an extra O atom in amorphous W2N (mean over cells, without zero-point energy) was studied in RPBE on rescaled r2SCAN geometries (remark: not checked against measurements; a site's energy may be too low, if the glass itself settled; a cell of the glass isn't fully settled; a most stable site has a host atom moved to another place, and a lower one may have been missed; the glass itself settled at a site, which makes this unsure; a learned potential made the glass), where its solution energy at the most stable site (per atom, from triplet O2 gas) equals -2.81 eV. Within r2SCAN ΔSCF on r2SCAN+rVV10 geometries, a C atom (bonded to 3 C) of intact adsorbed Ru(EtCp)2 on bare Ge(100), with buckled dimers (p(2×2)) (coverage 0.78 per nm²) (remark: not checked against measurements; partly dissociated, with a bond stretched by over 18%; less sure, as electrons probably drifted into a level that the hole pulls down) is found to have a core-level C 1s binding-energy shift (relative to C bonded to 3 C and Ru in gaseous Ru(EtCp)2) of -0.62 eV and a final-state (screening) part of the C 1s shift (relative to C bonded to 3 C and Ru in gaseous Ru(EtCp)2) of -2.32 eV. Within HSE06, S on N's site next to a vacancy of N in wurtzite AlN (P63mc) (charge +1, spin 1/2, about C1 symmetry, nucleus: Al with 3 N at 1.87 to 1.91 Å, 3.11 Å from the atom with the most spin) (remark: the isotropic part lacks core polarization) is found to have an isotropic ²⁷Al hyperfine coupling a of 188 MHz and an axial ²⁷Al hyperfine coupling b (A∥ = a + 2b) of 12.9 MHz. Within rev-vdW-DF2, an ordered monolayer of the phosphonic acid C12H27O3P (R-PO(OH)2 → RPO3* + H2, R = dodecyl) on bare Ag(111) (3.47 molecules per nm², 1 per cell) is found to have a number of gauche bonds in the tails of 0 per cell, a mean number of bonds to the surface of 6 per molecule and a mean bond length from the molecule's O to the surface's Ag of 2.36 Å.